{"compound": "4H-SiC", "system": "B-vacancy pair (B_Si–V_Si), on the hexagonal site of Si and the hexagonal site of Si, net spin 2 μB at charge -1 and 3 μB at charge -2, in a metastable form at charge -1", "method": "HSE06", "remark": "may be a broken-symmetry spin state; the spin is unsure; the pair isn't bound at some charges; such energies were too low in their lab check", "vertical emission energy if radiative (electron capture at charge -1) [eV]": 1.15, "vertical photoionization energy (electron release from charge -2) [eV]": 1.61, "vertical emission energy if radiative (hole capture at charge -2) [eV]": 1.53, "vertical photoionization energy (hole release from charge -1) [eV]": 1.99}
{"compound": "monoclinic HfO₂", "space_group": "P2₁/c", "system": "Ta at an interstitial site (Taᵢ), net spin 0 μB at charge +3 and 1 μB at charge +2", "method": "HSE06", "remark": "the spin is unsure; a lower electronic state was found; such energies were too low in their lab check", "vertical emission energy if radiative (electron capture at charge +3) [eV]": 1.39, "vertical photoionization energy (electron release from charge +2) [eV]": 3.26}
{"compound": "β-Si₃N₄", "space_group": "P6₃/m", "system": "Ge-vacancy pair (Ge_Si–V_N), on the N site with 3 Si neighbours at a mean 1.74 Å, net spin 0 μB at charge +1 and 1 μB at charge 0, in a metastable form at charge 0", "method": "HSE06", "remark": "such energies were too low in their lab check", "vertical emission energy if radiative (electron capture at charge +1) [eV]": 1.48, "vertical photoionization energy (electron release from charge 0) [eV]": 3.15, "vertical emission energy if radiative (hole capture at charge 0) [eV]": 2.62, "vertical photoionization energy (hole release from charge +1) [eV]": 4.29}
{"compound": "alpha-quartz SiO2", "space_group": "P3221", "system": "vacancy of O next to a vacancy of Si, net spin 0 μB at charge +2 and 1 μB at charge +1, in a metastable form at charge +1", "method": "r²SCAN", "remark": "one charge is never the lowest (negative U); an unsure charge correction; such energies were too low in their lab check", "vertical emission energy if radiative (electron capture at charge +2) [eV]": 1.47, "vertical photoionization energy (electron release from charge +1) [eV]": 5.85, "vertical emission energy if radiative (hole capture at charge +1) [eV]": 0.75, "vertical photoionization energy (hole release from charge +2) [eV]": 5.14}
{"compound": "Ge-I", "system": "Ge vacancy (V_Ge), net spin 2 μB at charge -2 and 1 μB at charge -3", "method": "DD-r2SCAN", "remark": "the spin is unsure; such values missed their lab check", "vertical emission energy if radiative (electron capture at charge -2) [eV]": 0.06, "vertical photoionization energy (electron release from charge -3) [eV]": 0.17, "vertical emission energy if radiative (hole capture at charge -3) [eV]": 0.53, "vertical photoionization energy (hole release from charge -2) [eV]": 0.64}
{"compound": "beta-Ga₂O₃", "space_group": "C2/m", "system": "N at an interstitial site (Nᵢ), net spin 2 μB at charge +1 and 1 μB at charge 0, in a metastable form at charge +1", "method": "r²SCAN", "remark": "such energies were too low in their lab check", "vertical emission energy if radiative (electron capture at charge +1) [eV]": 0.34, "vertical photoionization energy (electron release from charge 0) [eV]": 2.81}
{"compound": "zinc-blende SiGe", "space_group": "F-43m", "system": "C on Si's site next to a vacancy of Si, an ordered alloy, net spin 1 μB at charge -1 and 0 μB at charge -2", "method": "HSE06", "remark": "the spin is unsure; the same atoms are lower as another defect; a lower electronic state was found; such energies were too low in their lab check", "vertical emission energy if radiative (electron capture at charge -1) [eV]": 0.23, "vertical photoionization energy (electron release from charge -2) [eV]": 0.49, "vertical emission energy if radiative (hole capture at charge -2) [eV]": 0.60, "vertical photoionization energy (hole release from charge -1) [eV]": 0.86}
{"compound": "wurtzite AlN", "space_group": "P63mc", "system": "Y on Al's site next to a vacancy of Al, net spin 2 μB at charge -1 and 1 μB at charge -2, in a metastable form at charge -2", "method": "HSE06", "remark": "such energies were too low in their lab check", "vertical emission energy if radiative (electron capture at charge -1) [eV]": 2.42, "vertical photoionization energy (electron release from charge -2) [eV]": 3.86, "vertical emission energy if radiative (hole capture at charge -2) [eV]": 1.73, "vertical photoionization energy (hole release from charge -1) [eV]": 3.18}
{"compound": "wurtzite GaN", "system": "Co at an interstitial site (Coᵢ), net spin 3 μB at charge +2 and 2 μB at charge +1", "method": "DD-r2SCAN", "remark": "such values missed their lab check", "vertical emission energy if radiative (electron capture at charge +2) [eV]": 1.73, "vertical photoionization energy (electron release from charge +1) [eV]": 2.98, "vertical emission energy if radiative (hole capture at charge +1) [eV]": 0.71, "vertical photoionization energy (hole release from charge +2) [eV]": 1.97}
{"compound": "Si-I", "system": "In-vacancy pair (In_Si–V_Si), net spin 0 μB at charge +1 and 1 μB at charge 0", "method": "HISS", "remark": "it has rearranged away from the named sites; such values missed their lab check", "vertical emission energy if radiative (electron capture at charge +1) [eV]": 0.89, "vertical photoionization energy (electron release from charge 0) [eV]": 0.98, "vertical emission energy if radiative (hole capture at charge 0) [eV]": 0.44, "vertical photoionization energy (hole release from charge +1) [eV]": 0.53}
{"compound": "monoclinic ZrO₂", "space_group": "P2₁/c", "system": "Rh dopant on a Zr site (Rh_Zr), net spin 2 μB at charge +1 and 1 μB at charge 0", "method": "HSE06", "remark": "the host also self-traps holes; such energies were too low in their lab check", "vertical emission energy if radiative (hole capture at charge 0) [eV]": 0.26, "vertical photoionization energy (hole release from charge +1) [eV]": 1.92}
{"compound": "cubic BAs", "system": "missing B atom (V_B), net spin 3 μB at charge 0 and 2 μB at charge -1", "method": "DD-r2SCAN", "remark": "the spin is unsure; such values missed their lab check", "vertical emission energy if radiative (electron capture at charge 0) [eV]": 1.03, "vertical photoionization energy (electron release from charge -1) [eV]": 1.33, "vertical emission energy if radiative (hole capture at charge -1) [eV]": 0.55, "vertical photoionization energy (hole release from charge 0) [eV]": 0.85}